According to r2SCAN, NbMnB4 [Pbam] has a principal component of the electric field gradient at the niobium site of 2.72 ×10²¹ V/m², a niobium electric field gradient (EFG) asymmetry parameter of 1, an absolute value of eQV_zz/h at the niobium nucleus of 21.1 MHz, a max. NQR freq. (Nb) of 3.21 MHz, a principal component of the electric field gradient at the manganese site of -2.57 ×10²¹ V/m² and a manganese electric field gradient (EFG) asymmetry parameter of 0.03.
According to r2SCAN+rVV10, C14H14AgN5O3 [P2/c] has a principal component of the electric field gradient at the silver site of -20.3 ×10²¹ V/m² and a silver electric field gradient (EFG) asymmetry parameter of 0.49.
At the r2SCAN level, TaNbS [P4/nmm] shows a principal component of the electric field gradient at the tantalum site of 15.4 ×10²¹ V/m², a tantalum electric field gradient (EFG) asymmetry parameter of 0.00, an absolute value of eQV_zz/h at the tantalum nucleus of 1179 MHz, a max. NQR freq. (Ta) of 253 MHz, a principal component of the electric field gradient at the niobium site of 0.87 ×10²¹ V/m² and a niobium electric field gradient (EFG) asymmetry parameter of 0.00.
At the r2SCAN level, MgRh2Bi [P4/mmm] shows a principal component of the electric field gradient at the bismuth site of -4.02 ×10²¹ V/m², a bismuth electric field gradient (EFG) asymmetry parameter of 0.00, an absolute value of eQV_zz/h at the bismuth nucleus of 41.1 MHz and a max. NQR freq. (Bi) of 6.84 MHz.
According to r2SCAN, YGaSi [Imma] has a principal component of the electric field gradient at the silicon site of 2.30 ×10²¹ V/m² and a silicon electric field gradient (EFG) asymmetry parameter of 0.41.
At the r2SCAN level, Ca2Pt4Ga3Ge [P-4m2] shows a principal component of the electric field gradient at the calcium site of 1.37 ×10²¹ V/m², a calcium electric field gradient (EFG) asymmetry parameter of 0.23, an absolute value of eQV_zz/h at the calcium nucleus of 1.36 MHz, a max. NQR freq. (Ca) of 0.289 MHz, a principal component of the electric field gradient at the germanium site of -5.24 ×10²¹ V/m² and a germanium electric field gradient (EFG) asymmetry parameter of 0.00.
At the r2SCAN level, Zr3RuZn2 [P-3m1] shows a principal component of the electric field gradient at the ruthenium site of 1.40 ×10²¹ V/m², a ruthenium electric field gradient (EFG) asymmetry parameter of 0.00, an absolute value of eQV_zz/h at the ruthenium nucleus of 15.6 MHz, a max. NQR freq. (Ru) of 4.68 MHz, a principal component of the electric field gradient at the zinc site of 0.06 ×10²¹ V/m² and a zinc electric field gradient (EFG) asymmetry parameter of 0.00.
At the r2SCAN level, Y2Ni4InSi3 [P-4m2] shows a principal component of the electric field gradient at the yttrium site of 3.79 ×10²¹ V/m², an yttrium electric field gradient (EFG) asymmetry parameter of 0.42, a principal component of the electric field gradient at the indium site of -9.69 ×10²¹ V/m², an indium electric field gradient (EFG) asymmetry parameter of 0.00, an absolute value of eQV_zz/h at the indium nucleus of 181 MHz and a max. NQR freq. (In) of 30.1 MHz.
At the r2SCAN+U+rVV10 level, Na2VBr4 [Cmmm] shows a principal component of the electric field gradient at the sodium site of -0.28 ×10²¹ V/m², a sodium electric field gradient (EFG) asymmetry parameter of 0.42, an absolute value of eQV_zz/h at the sodium nucleus of 0.693 MHz, a max. NQR freq. (Na) of 0.357 MHz, a principal component of the electric field gradient at the vanadium site of 0.55 ×10²¹ V/m² and a vanadium electric field gradient (EFG) asymmetry parameter of 0.95.
According to r2SCAN, BaCa2WN4 [Pmn2_1] has a principal component of the electric field gradient at the barium site of 7.42 ×10²¹ V/m², a barium electric field gradient (EFG) asymmetry parameter of 0.60, an absolute value of eQV_zz/h at the barium nucleus of 42.3 MHz, a max. NQR freq. (Ba) of 22.4 MHz, a principal component of the electric field gradient at the calcium site of 1.84 ×10²¹ V/m² and a calcium electric field gradient (EFG) asymmetry parameter of 0.61.
At the r2SCAN level, ScMn4P2 [P4_2/mnm] shows a principal component of the electric field gradient at the scandium site of -0.62 ×10²¹ V/m², a scandium electric field gradient (EFG) asymmetry parameter of 0.02, an absolute value of eQV_zz/h at the scandium nucleus of 3.31 MHz, a max. NQR freq. (Sc) of 0.709 MHz, a principal component of the electric field gradient at the manganese site of -3.67 ×10²¹ V/m² and a manganese electric field gradient (EFG) asymmetry parameter of 0.19.
According to r2SCAN, PtAgAu2 [Cm] has a principal component of the electric field gradient at the silver site of -3.09 ×10²¹ V/m² and a silver electric field gradient (EFG) asymmetry parameter of 0.98.
At the r2SCAN level, Ti3CrIr2 [Cmmm] shows a principal component of the electric field gradient at the chromium site of -5.20 ×10²¹ V/m², a chromium electric field gradient (EFG) asymmetry parameter of 0.05, an absolute value of eQV_zz/h at the chromium nucleus of 18.9 MHz and a max. NQR freq. (Cr) of 9.44 MHz.
At the r2SCAN+U+rVV10 level, CsTl2Mn3Cl9 [R-3m] shows a principal component of the electric field gradient at the cesium site of 2.01 ×10²¹ V/m², a cesium electric field gradient (EFG) asymmetry parameter of 0.00, an absolute value of eQV_zz/h at the cesium nucleus of 0.167 MHz, a max. NQR freq. (Cs) of 0.036 MHz, a principal component of the electric field gradient at the thallium site of 2.79 ×10²¹ V/m² and a thallium electric field gradient (EFG) asymmetry parameter of 0.00.
According to r2SCAN+rVV10, LaSb3 [C2/m] has a principal component of the electric field gradient at the lanthanum site of -2.73 ×10²¹ V/m², a lanthanum electric field gradient (EFG) asymmetry parameter of 0.46, an absolute value of eQV_zz/h at the lanthanum nucleus of 13.6 MHz and a max. NQR freq. (La) of 2.85 MHz.
According to r2SCAN, CaAu2(SO4)4 [C2/m] has a principal component of the electric field gradient at the calcium site of 0.83 ×10²¹ V/m², a calcium electric field gradient (EFG) asymmetry parameter of 0.40, an absolute value of eQV_zz/h at the calcium nucleus of 0.816 MHz, a max. NQR freq. (Ca) of 0.172 MHz, a principal component of the electric field gradient at the sulfur site of -4.55 ×10²¹ V/m² and a sulfur electric field gradient (EFG) asymmetry parameter of 0.78.